First-principles data

1. YLa₆Se₈ (I4/mmm), neutral missing Se atom (6-fold site), 30-atom cell, from the pure elements: r2SCAN formation energy 5.01 eV
2. BiSn₃Rh₄Sr₂ (P4̄m2), neutral Sn-on-Rh antisite (site 2 of 3), 30-atom cell, from the pure elements: HSE06 (remark: doubtful: it includes the strain energy of another functional's geometry) formation energy 1.71 eV